First-principles data

When BAlN2 (P-6m2, no. 187) is calculated with r2SCAN meta-GGA, the electron effective mass is 0.51 m_e.

We ran DFT (PBEsol) on InAl2N3 (P63mc) and found that its electron effective mass is 0.21 m_e.

We ran GFN1-xTB (tight binding) on ordered Sn0.2Si0.8C (P3m1, no. 156) and found that its electron effective mass is 0.75 m_e.

When HfTi3O8 (C222) (at 4 GPa) is calculated with DFT (PBEsol), the electron effective mass is 0.63 m_e.